DFT results

formula  symmetry  system  functional  calculated maximum bandgap in the neighbourhood of the Fermi energy [eV]  calculated energy separation between the highest filled and lowest empty states [eV]
O6 Si1 Sn1 Zn2  R3  zinc-site silver (AgZn) (3-fold site), 1 in 8  PBE  1.305  0.000
Hf2 O6 Th1  P-31m  neutral hafnium self-interstitial (Hf_i), 27-atom cell  AM05  3.252  0.055